Simulation summary

monoclinic HfO2(-111) hydroxylated to 2.3 terminal OH/nm² and 2.3 bridging OH/nm², with 2.3 H2O/nm², reaction O-H* + WF6 → O-WF5* + HF (first ligand exchange), 1.31 nm² cell; r2SCAN+rVV10 (remark: includes a rearrangement of the surface); zero-point correction to the adsorption energy before reaction 0.06 eV